ordered Al₀.₅In₀.₅S [#31] was studied in DFT-PBEsol (remark: doubtful: the cell and its end members may not have kept one structure), where its alloy formation enthalpy from the Pnnm parent compounds InS and AlS equals -15.34 meV/atom.

Within PET-OMat-S (machine-learned potential), CoPtNiSi₃ [#160] is found to have a mean atomic volume of 13.9 Å3/atom.

Within DFT-PBEsol, Ga3AlN4 [Cm] is found to have a formation energy from the elements of -0.85 eV per atom.

Ti₃AgTe₆(112̄0) surface [#148] (6.6 Å slab) was studied in N12 (remark: doubtful: it includes the strain energy of another functional's geometry), where its γ_surf equals 0.37 J/m².

CsAgRuBr₅Cl [#1] was studied in DFT-PBEsol, where its volumetric mass density equals 4.109 g/cm3, its average nearest-neighbor distance equals 2.556 Å, its unit cell dimension a equals 6.727 Å, its unit cell dimension b equals 6.767 Å, its cell parameter along the c axis equals 7.879 Å and its mean Cl NN distance equals 2.322 Å.

The (110) surface of Sc3ZnAl2 [P4/mmm] (9.3 Å film) was studied in DFT (r2SCAN) (remark: doubtful: the cells may differ in a second way, such as a distortion that only some of them made, so their differences needn't come from the stated change), where its γ_surf equals 1.40 J/m².

A neutral Te interstitial (Teᵢ) in ordered Hg₀.₅Zn₀.₅Te [#21] (24-site supercell, all Δμ = 0 relative to the elemental phases) was studied in PET-OMAD-S (machine-learned potential) (remark: doubtful: the cell, or its vacuum, may be too small for this result), where its defect formation enthalpy ΔH_f equals 1.81 eV.

Within HSE03, ScSH(112̄0) surface [#187] (5.2 Å slab) (remark: doubtful: it includes the strain energy of another functional's geometry) is found to have a γ_surf of 1.31 J/m².

A neutral Na vacancy in NaAuPbTe2 [P-1] (30-atom cell, from the pure elements) was studied in r2SCAN+SOC (remark: doubtful: it includes the strain energy of another functional's geometry), where its defect formation enthalpy ΔH_f equals 2.42 eV.

Cu₂ZnAlTe₄ [#121] was studied in hybrid DFT (HSE06), where its density of states within about 0.4 eV of the Fermi energy equals 0.396 states/eV per atom.

MoNi₂Al(110) surface [#123] (3.8 Å slab) was studied in DFT (LDA), where its WF equals 4.67 eV.

Ni-site Al (Al_Ni) (9-fold site) in GdNiZn [#157] (site fraction 1/9) was studied in hybrid DFT (HSE06) (remark: doubtful: it includes the strain energy of another functional's geometry), where its substitution energy E_sub equals 0.39 eV.